First-principles data

An In atom (bonded to 6 O; 3.95 Å from the defect) at an O vacancy (charge 0; the missing O was bonded to 4 In; nearest metals In at 1.9 Å, In at 2.0 Å, In at 2.4 Å, In at 2.5 Å and In at 3.6 Å) in In₂O₃ in the amorphous phase was studied in HSE06 on r2SCAN geometries (remark: such values missed their lab check, which had only other elements; a learned potential made the glass; it may ionize in a larger cell), where its ¹¹⁵In nuclear quadrupole coupling constant (C_Q) equals -104 MHz.

An In atom (bonded to 5 O; to 6 O without the defect; 2.50 Å from the defect) at an O vacancy with one H 4.1 Å away (charge +1; as H on metal; the missing O was bonded to 4 In; the metals nearest to the vacant site are In at 2.2 Å, In at 2.3 Å, In at 2.5 Å, In at 2.7 Å and Zn at 2.9 Å) in amorphous In-Zn oxide (In:Zn = 5:1) was studied in HSE06 on r2SCAN geometries (remark: such values missed their lab check, which had only other elements; a learned potential made the glass; the sign means little, as η is near 1), where its ¹¹⁵In nuclear quadrupole coupling constant (C_Q) equals -249 MHz.

An In atom (bonded to 6 O; 3.12 Å from the defect) at interstitial H (charge +1; as a hydroxyl; nearest metals In at 2.5 Å, In at 2.6 Å, In at 2.6 Å, In at 2.8 Å and In at 3.1 Å) in a-InGaZnO (In:Ga:Zn = 10:1:1) was studied in LAK on r2SCAN geometries (remark: such values missed their lab check, which had only other elements; a learned potential made the glass; includes a lasting rearrangement of the glass; the sign means little, as η is near 1), where its ¹¹⁵In nuclear quadrupole coupling constant (C_Q) equals -164 MHz.

Within LAK on r2SCAN geometries, an In atom (neighbours O at 2.09, 2.10, 2.15, 2.15 and 2.20 Å; nearest metal Zn at 2.99 Å; 2.35 Å from the defect) at an O vacancy (charge +2; the missing O was bonded to 4 In; nearest metals In at 2.2 Å, In at 2.3 Å, In at 2.4 Å, In at 2.8 Å and Zn at 3.2 Å) in amorphous In-Zn oxide (In:Zn = 1:1) (remark: such values missed their lab check, which had only other elements; a learned potential made the glass) is found to have a ¹¹⁵In nuclear quadrupole coupling constant (C_Q) of 332 MHz and a quadrupole asymmetry parameter η of 0.01.

Within HSE06 on r2SCAN geometries, an In atom (bonded to 6 O; 3.92 Å from the defect) at an O vacancy holding two H (charge 0; as two H on metals; the missing O was bonded to 1 In and 2 Ga; nearest metals Ga at 2.0 Å, Ga at 2.1 Å, In at 2.4 Å, In at 2.9 Å and Ga at 3.6 Å) in a-In-Ga-O (cation ratio In:Ga = 2:1) (remark: such values missed their lab check, which had only other elements; a learned potential made the glass; the sign means little, as η is near 1) is found to have a ¹¹⁵In nuclear quadrupole coupling constant (C_Q) of -138 MHz.

An In atom (with a share of the trapped electrons; neighbours O at 2.17, 2.17, 2.25 and 2.33 Å; nearest metal In at 2.91 Å; 2.66 Å from the defect) at an O vacancy holding one H (charge -1; as H on metal; the missing O was bonded to 3 In and 1 Ga; nearest metals In at 1.9 Å, In at 2.0 Å, Ga at 2.1 Å, In at 2.7 Å and Ga at 3.7 Å) in a-In-Ga-O (cation ratio In:Ga = 3:1) was studied in LAK on r2SCAN geometries (remark: such values missed their lab check, which had only other elements; a learned potential made the glass; it may ionize in a larger cell; metals trap two of the electrons, and in HSE06 such forms are almost never as stable as charge +1), where its ¹¹⁵In nuclear quadrupole coupling constant (C_Q) equals -204 MHz and its quadrupole asymmetry parameter η equals 0.18.

An In atom (bonded to 5 O; 3.64 Å from the defect) at an O vacancy (charge 0; the missing O was bonded to 1 In and 3 Zn; nearest metals Zn at 1.7 Å, Zn at 1.7 Å, Zn at 1.7 Å, In at 2.5 Å and In at 3.4 Å) in a-In-Zn-O (cation ratio In:Zn = 1:5) was studied in r²SCAN (remark: such values missed their lab check, which had only other elements; a learned potential made the glass), where its ¹¹⁵In nuclear quadrupole coupling constant (C_Q) equals -293 MHz and its quadrupole asymmetry parameter η equals 0.19.

An In atom (neighbours O at 2.06, 2.11, 2.24, 2.26 and 2.44 Å; H at 1.86 Å; nearest metal Zn at 3.13 Å; 1.86 Å from the defect) at an O vacancy holding two H (charge +2; as one H on metal and a hydroxyl; the missing O was bonded to 2 In and 2 Zn; nearest metals In at 1.9 Å, Zn at 2.1 Å, Zn at 2.2 Å, In at 2.6 Å and Zn at 3.7 Å) in a-InGaZnO (In:Ga:Zn = 5:1:3) was studied in r²SCAN (remark: such values missed their lab check, which had only other elements; a learned potential made the glass), where its ¹¹⁵In nuclear quadrupole coupling constant (C_Q) equals 285 MHz and its quadrupole asymmetry parameter η equals 0.86.

Within HSE06 on r2SCAN geometries, an In atom (bonded to 5 O; 3.04 Å from the defect) at an O vacancy (charge +2; the missing O was bonded to 2 In and 1 Ga; nearest metals Ga at 2.2 Å, In at 2.3 Å, In at 2.4 Å, Zn at 3.0 Å and In at 3.0 Å) in a-InGaZnO (In:Ga:Zn = 4:1:1) (remark: such values missed their lab check, which had only other elements; a learned potential made the glass; includes a lasting rearrangement of the glass) is found to have a ¹¹⁵In nuclear quadrupole coupling constant (C_Q) of 254 MHz.

An In atom (bonded to 5 O and 1 H; to 5 O without the defect; 2.07 Å from the defect) at interstitial H (charge -1; as H on metal; nearest metals Ga at 1.6 Å, In at 2.1 Å, Ga at 2.8 Å, Ga at 2.8 Å and Ga at 2.8 Å) in a-In-Ga-O (cation ratio In:Ga = 1:2) was studied in HSE06 on r2SCAN geometries (remark: such values missed their lab check, which had only other elements; a learned potential made the glass; usually not the lowest form at this charge), where its ¹¹⁵In nuclear quadrupole coupling constant (C_Q) equals 133 MHz.

Within HSE06 on r2SCAN geometries, an In atom (bonded to 6 O at 2.05 to 2.43 Å) (the lower in coupling of 2 such) in a-In-Ga-O (cation ratio In:Ga = 1:1) (quenched, defect-free, sample ID 7) (remark: such values missed their lab check, which had only other elements; a learned potential made the glass) is found to have a ¹¹⁵In nuclear quadrupole coupling constant (C_Q) of -399 MHz.

Within LAK on r2SCAN geometries, an In atom (bonded to 6 O; 3.92 Å from the defect) at an O vacancy holding one H (charge -1; as H on metal; the missing O was bonded to 1 In, 1 Ga and 2 Zn; nearest metals Zn at 1.8 Å, Zn at 1.9 Å, Ga at 2.1 Å, In at 2.4 Å and In at 3.4 Å) in a-InGaZnO (In:Ga:Zn = 2:3:1) (remark: such values missed their lab check, which had only other elements; a learned potential made the glass; metals trap two of the electrons, and in HSE06 such forms are almost never as stable as charge +1; the sign means little, as η is near 1) is found to have a ¹¹⁵In nuclear quadrupole coupling constant (C_Q) of -282 MHz.

An In atom (bonded to 5 O; 3.18 Å from the defect) at an O vacancy with two H 2.1 and 4.1 Å away (charge +2; as one H on metal and a hydroxyl; the missing O was bonded to 1 In and 2 Ga; the metals nearest to the vacant site are Ga at 2.4 Å, In at 2.5 Å, Ga at 2.6 Å, In at 3.2 Å and In at 3.3 Å) in amorphous In-Ga-Zn oxide (In:Ga:Zn = 3:2:1) was studied in HSE06 on r2SCAN geometries (remark: such values missed their lab check, which had only other elements; a learned potential made the glass), where its ¹¹⁵In nuclear quadrupole coupling constant (C_Q) equals 120 MHz.

Within LAK on r2SCAN geometries, an In atom (bonded to 5 O; 2.12 Å from the defect) at an O vacancy (charge +2; the missing O was bonded to 2 In and 1 Zn; nearest metals In at 2.1 Å, Zn at 2.2 Å, In at 2.3 Å, Zn at 2.6 Å and Zn at 3.2 Å) in amorphous In-Zn oxide (In:Zn = 1:2) (remark: such values missed their lab check, which had only other elements; a learned potential made the glass; the sign means little, as η is near 1) is found to have a ¹¹⁵In nuclear quadrupole coupling constant (C_Q) of 247 MHz.

Within LAK on r2SCAN geometries, an In atom (bonded to 6 O; 3.77 Å from the defect) at interstitial H (charge -1; as H on metal; nearest metals In at 1.8 Å, In at 1.9 Å, In at 2.8 Å, Ga at 3.1 Å and In at 3.5 Å) in amorphous In-Ga-Zn oxide (In:Ga:Zn = 5:1:6) (remark: such values missed their lab check, which had only other elements; a learned potential made the glass; usually not the lowest form at this charge; includes a lasting rearrangement of the glass) is found to have a ¹¹⁵In nuclear quadrupole coupling constant (C_Q) of -189 MHz.

An In atom (bonded to 5 O; 2.65 Å from the defect) at an O vacancy with one H 2.8 Å away (charge -1; as H on metal; the missing O was bonded to 2 Ga and 2 Zn; the metals nearest to the vacant site are Ga at 1.5 Å, Ga at 1.6 Å, Zn at 2.5 Å, Zn at 2.8 Å and Ga at 3.6 Å) in low-density a-InGaZnO₄ model with ρ = 5.24 g·cm⁻³ was studied in HSE06 on r2SCAN geometries (remark: such values missed their lab check, which had only other elements; a learned potential made the glass; metals trap two of the electrons, and in HSE06 such forms are almost never as stable as charge +1), where its ¹¹⁵In nuclear quadrupole coupling constant (C_Q) equals 235 MHz.